First-principles data

Cs2MnTe2 (space group Ibam), at 300 K by r²SCAN+rVV10 => cubic forces at classical thermal displacements percent of harmonic 27, four phonon percent of heat carrying phonons scattering 12, tunnelling percent of conductivity 11
ErNbO4 (space group C2/c), holes by r²SCAN + spin-orbit coupling => highest power factor over relaxation time (300 K) 10 ×10¹⁰ W/(m K² s), highest power factor over relaxation time (600 K) 25 ×10¹⁰ W/(m K² s), highest power factor over relaxation time (900 K) 33 ×10¹⁰ W/(m K² s)